According to HSE, an O dangling bond (backed by one Si) with added F near the interface of SiO2 on the polar faces of 4H-SiC (3.3 Å into the a-SiO₂ from interface 1, (0001) Si face of 4H-SiC in contact with SiO₂) (remark: one site in one model; a metastable level; a lower structure may be missing; the passivant doesn't stay bonded at the defect; the defect moves or rebonds away from this site; a nearby site is lower; a lower state of another sort isn't counted; its depth differs with its charge; this method missed its lab check) has a transition level above valence band of 4H-SiC (+1/0) of 1.43 eV and a transition level above valence band of 4H-SiC (0/-1) of 1.26 eV.